{"compound": "Se-site F in free-standing GaSe single layer", "method": "HSE06", "most stable charge state for EF at midgap [e]": 1, "largest stable q (signed) [e]": 1, "stable charge state, min. [e]": -1}
{"compound": "manganese atom replacing tungsten in a free-standing 2H-WSe2 monolayer", "method": "dielectric-dependent range-separated hybrid r²SCAN", "most stable charge state for EF at midgap [e]": 0.00, "largest stable q (signed) [e]": 1, "stable charge state, min. [e]": -1}